Calculated properties

At the SCAN+rVV10 level, CdCu2SiS4 [Ama2] shows a calculated band gap E_g of 0.0 eV. Measurements on CdCu2SiS4 (orthorhombic, Pmn21) find a band gap of 2.45 eV.

At the rev-vdW-DF2 level, C6H12Se2 [P-1] shows a calculated band gap E_g of 1.7 eV.

According to HSEsol, LiF2H [R-3m] has a calculated band gap E_g of 10.4 eV.

At the HSE level, In5RuHf [P4/mmm] shows a calculated band gap E_g of 0.0 eV.

According to vdW-DF3-opt2, ordered RuAs1.5P0.5 [Pm] has a calculated band gap E_g of 0.3 eV.

According to HISS, ZnSnHg3Te5 [R3m] has a calculated band gap E_g of 0.0 eV.

According to SCAN, Sn3SrBa2O9 [C2/m] (keeping the Ba2SrTi3O9 lattice) has a calculated band gap E_g of 3.3 eV.

At the evGW0@r2SCAN level, Cd2PbSTe2 [Imm2] shows a calculated band gap E_g of 1.7 eV.

At the HSE level, B3AlNP3 [Amm2] shows a calculated band gap E_g of 1.1 eV.

At the PBEsol+DMFT level, IrCo7 [P4/mmm] shows a calculated band gap E_g of 0.0 eV.

According to DFT-LDA, GaHgCl4 [P-1] (under an applied pressure of 4 GPa) has a calculated band gap E_g of 2.6 eV.

At the rev-vdW-DF2 level, Pb2Se3 [R-3c] (-0.5% (0001) biaxial strain) shows a calculated band gap E_g of 0.0 eV.

At the HISS level, C4H10F4GeS2 [P21/c] (under an applied pressure of 3 GPa) shows a calculated band gap E_g of 6.6 eV.

According to r²SCAN, AgPS [Pnma] has a calculated band gap E_g of 0.4 eV.

According to r²SCAN, MoZr2Ge2 [P4/mbm] (+1% (100) biaxial strain) has a calculated band gap E_g of 0.0 eV.

At the mBEEF level, C10H14MgN4O8 [P-1] shows a calculated band gap E_g of 3.6 eV.